First-principles data

Q: What does PET-OMAD-S (machine-learned potential) give for monoclinic ScAuGa in C2/m?
A: The lowest zone-center optical phonon frequency (negative if imaginary) is 65.20 1/cm.

Q: What does SevenNet-l3i5 (machine-learned potential) give for tetragonal HfZrSi2 in P4/mmm?
A: The lowest zone-center optical phonon frequency (negative if imaginary) is 80.90 1/cm.

Q: What does DFT-r2SCAN give for rhombohedral Ca2IrBiO6 in R-3?
A: The lowest zone-center optical phonon frequency (negative if imaginary) is 120.7 1/cm.

Task: estimate the rVV10 result for triclinic C4H4O2 in P-1 (at p = 1 GPa).
Answer: lowest zone-center optical phonon frequency (negative if imaginary) 79.84 1/cm